Simulation summary

With PET-MAD-S 1.6 (machine-learned potential), we obtain for TiNiSi [F-43m] (-3.6% biaxial strain in the (110) plane) a strain energy per atom of 44.76 meV/atom and an average of the two in-plane principal stresses (tension taken as positive) of -15.19 GPa. With DFT (PBE), we obtain for ordered Al₀.₇₅In₀.₂₅As [P4̄3m, no. 215] (uniaxial [110] strain of +1%) a strain energy per atom of 0.698 meV/atom and a σ (uniaxial, tension positive) of 0.911 GPa. Calculations on Ir1 O6 Sr2 V1 [I4/m, no. 87] (+3% equibiaxial strain in (110)) with DFT (PBE) yield a strain energy per atom of 18.38 meV/atom and an average of the two in-plane principal stresses (tension taken as positive) of 8.078 GPa. With MEAM (force field), we obtain for Cu3 Pt2 [R3̄m, no. 166] (-1% equibiaxial strain in (112̄0)) a strain energy per atom of 2.174 meV/atom and an average of the two in-plane principal stresses (tension taken as positive) of -2.596 GPa. Calculations on Ni1 Ru1 Si2 [P2₁, no. 4] (+1% equibiaxial strain in (001)) with DFT (PBEsol) yield a strain energy per atom of 2.620 meV/atom and an average of the two in-plane principal stresses (tension taken as positive) of 3.592 GPa. Calculations on Co2 Ir1 [C2/c, no. 15] (-0.75% equibiaxial strain in (001)) with MACE-MPA-0 (machine-learned potential) yield a strain energy per atom of 2.164 meV/atom and an average of the two in-plane principal stresses (tension taken as positive) of -3.872 GPa. Calculations on As2 Ba1 Cd1 O7 [P1̄, no. 2] (-1.5% equibiaxial strain in (001)) with DFT (PBEsol) yield a strain energy per atom of 2.888 meV/atom and an average of the two in-plane principal stresses (tension taken as positive) of -1.971 GPa. Calculations on SnSi4Ge5 [I-4m2] (+2% uniaxial strain along [001]) with DFT (PBEsol) yield a strain energy per atom of 2.644 meV/atom and a σ (uniaxial, tension positive) of 1.976 GPa. Calculations on Al2 As4 B1 Ga1 [P4̄2m, no. 111] (under biaxial strain of +2.4% in the (001) plane, other dimensions fixed) with GFN1-xTB (tight binding) yield a strain energy per atom of 11.46 meV/atom and an average of the two in-plane principal stresses (tension taken as positive) of 3.583 GPa. Calculations on Ni1 Te2 Zr6 [P6̄2m, no. 189] (-1.6% equibiaxial strain in (101̄0)) with SevenNet-l3i5 (machine-learned potential) yield a strain energy per atom of 4.324 meV/atom and an average of the two in-plane principal stresses (tension taken as positive) of -2.062 GPa. With DFT-LDA, we obtain for Ge2 Nb1 Ti1 [Amm2, no. 38] (under biaxial strain of +1.5% in the (100) plane, other dimensions fixed) (remark: doubtful: it includes the strain energy of another functional's geometry) a strain energy per atom of 16.10 meV/atom. Calculations on C5 Mo1 Nb2 Ta2 [R3̄m, no. 166] (under biaxial strain of +3% in the (0001) plane, other dimensions fixed) with PET-MAD-S 1.6 (machine-learned potential) yield a strain energy per atom of 35.32 meV/atom and an average of the two in-plane principal stresses (tension taken as positive) of 16.78 GPa.